r²SCAN gives LaAcB₄C₂ (R-3m, no. 166) a mean atomic volume of 13.5 Å^3/atom.

r2SCAN+rVV10 predicts that Li₂PtSb (lithium platinum antimonide) (F-43m, no. 216) has a mean atomic volume of 15.5 Å^3/atom.

HSE06 predicts that ZnBeTe2 (P-4m2) has a mean atomic volume of 25.6 Å^3/atom.

r2SCAN+rVV10 gives Mo₁₇TcS₃₆ (molybdenum technetium sulfide) (Amm2, no. 38) a mean atomic volume of 18.1 Å^3/atom.